LaIrSbO6 (P312, No. 149), O_i⁰ defect, pure-element reservoirs, 27-atom supercell; HSE06 (remark: doubtful: it includes the strain energy of another functional's geometry); energy of formation 0.82 eV
IrPtGe4, (110)-oriented film, film thickness ~8 Å; PBEsol; lattice parameter along the a axis 7.275 Å; cell length b 7.275 Å; mean nearest-neighbor separation 2.513 Å; separation of the outermost nuclei along the surface normal 6.448 Å
MnFe4Ni (Amm2), (010) surface, 8.5 Å film; HSE06; electronic density of states near the Fermi level (within about 0.2 eV) 0.225 states/eV per atom; spin polarisation near the Fermi level -12.91 %; max. atomic spin moment ms 4.194 μ_B
K5PtAuO2 (P4/mmm); BLYP; calculated energy separation between the highest filled and lowest empty states 0.031 eV
LaAlTa2O8 (Cm, No. 8), F_O defect (site 4 of 8), with 12.5% fluorine; r2SCAN (remark: doubtful); total spin moment ms of the cell 0.333 μ_B; max. atomic spin moment ms 0.077 μ_B
Fe2Co3 (R-3m), (0001) surface, 4.0 Å film; LDA; E_surf 3.26 J/m²
ordered InAs0.4Sb0.6 (R-3m, No. 166); MACE-MPA-0 (machine-learned potential); atomic volume 26.6 Å3/atom
L12 AuCu3; vdW-DF3-opt1; electronic density of states near the Fermi level (within about 0.4 eV) 0.292 states/eV per atom
GdCu2O4 (I4_1/a, No. 88); PBEsol; lattice parameter along the a axis 5.662 Å; unit-cell edge length c 9.575 Å
Sc4PtCu2Al (R-3m, No. 166), (11-20)-oriented surface, d_slab = 9.2 Å; PBEsol; vacuum work function 3.63 eV
ordered PbSe0.25Te0.5S0.25 (Cmmm, No. 65); SevenNet-0 (machine-learned potential) (remark: doubtful: the cell and its end members may not have kept one structure); alloy formation enthalpy from the Cmmm parent compounds Pb4SeTe3 and Pb4SeS3 38.32 meV atom⁻¹
1T-titanium diselenide, Cd_Ti defect, 1 out of 9; HSE06+D3(BJ); electronic density of states near the Fermi level (within about 0.4 eV) 0.215 states/eV per atom
MgSc5CuNi5 (Cm, No. 8); PET-OMat-S (machine-learned potential); Hill shear modulus 40.35 GPa; Young's modulus (Voigt–Reuss–Hill average) 106.5 GPa; highest phonon frequency at q = 0 for the cell used in the calculation 271.6 1/cm; alloy formation enthalpy from the Immm parent compounds MgSc5Cu6 and MgSc5Ni6 -2.630 meV atom⁻¹; Voigt-Reuss-Hill Poisson ratio ν_VRH 0.320; aggregate compressional wave velocity VP 5.364 km/s
Co2Pt2Ni3 (C2/m); PBEsol+DMFT; max. long-lived d moment (PM state) 1.442 μ_B; max. d-shell μ_inst 1.842 μ_B; quasiparticle mass enhancement 3.233
InGaAl4Sb6 (Cm); PET-OMAD-S (machine-learned potential); bulk elastic modulus 50 GPa
Fe5Ni7 (C2/m), (100) surface, 10.5 Å film; WC; magnetization M 1.54 μ_B/atom